Simulation summary

At the r2SCAN+rVV10 level, K₃BS₃ [P2₁/c, no. 14] shows a density of 2.10 g/cm³, an energy above competing phases of -112 meV/atom and a cohesive energy of 3.85 eV/atom.

At the DFT code (PBEsol) level, In2O3: In2O3 with 1 N and 2 Sn added, and 2 In removed, in charge state +1, structure ca15b9 shows an energy from the start of -0.22 eV.

According to r2SCAN, V₆Au₄Al₂C₃ [R-3m, no. 166] has a magnetic moment of 0.00 μB per atom.

According to r2SCAN+rVV10, the (010) surface plane of Pb₂Ti₇SnO₂₀ [Cmm2, no. 35] (against: ZnO) has a semilocal ionisation energy of 7.45 eV and a semilocal electron affinity of 5.89 eV.

According to r2SCAN+rVV10, the (10-12) surface plane of Ba₂ThN₂ [P-3m1, no. 164] has a work function of 2.35 eV.

According to r2SCAN, the (116) surface plane of SrPd₂As₂ [I4/mmm, no. 139] has a work function of 3.64 eV.

According to r2SCAN, CuNb₂PS₂ [P-6m2, no. 187] has a magnetic moment of 0.00 μB per atom.

At the PBEsol level, NpAu2In [Fm-3m] shows an energy to lift an f electron into the empty bands, in the Hubbard-I limit of 0.9 eV.

According to VASP (PBEsol), ZnTe, doped with 10^17 cm⁻³ P, grown at 700 °C with anion share 0.4 has a log10 of the holes per cm³ of 17.84, an acceptor level of 0.0447 eV and a supersaturation of -0.881 eV.

At the an estimate of Eu²⁺'s light (r2SCAN+U ΔSCF and a learned potential's force constants, scaled to measurement) level, chalcopyrite CaGeN₂ shows an estimated energy of Eu²⁺'s 5d-4f emission of 2.23 eV.

According to r2SCAN+rVV10, the (0001) surface of Hf2Se [P63/mmc] has a work function of 4.97 eV.

At the r2SCAN+rVV10 level, the (001) surface plane of HfS₃ [P2₁/m, no. 11] shows a surface energy of 0.17 J/m².

According to PET-MAD corrected by r2SCAN+U, by classical dynamics, YCoO₃ [P2₁/m, no. 11] (element: O, temperature: 1200, vacancies: 2) (remark: perhaps an upper limit) has a log10 of O's tracer diffusion coefficient (or its upper limit) at 1200 K with 2% of its sites empty, in dynamics under a potential corrected by DFT of -7.08 cm²/s.

At the HSE06 level, BeCN₂ [Pnma, no. 62] shows a calculated least direct gap of 2.88 eV.

At the r2SCAN+rVV10 level, Ag₂BeBr₄ [Fd-3m, no. 227] shows a magnetic moment of 0.00 μB per atom.

At the PBE level, OsB [P6₃/mmc, no. 194] shows a magnetic moment of 0.00 μB per atom.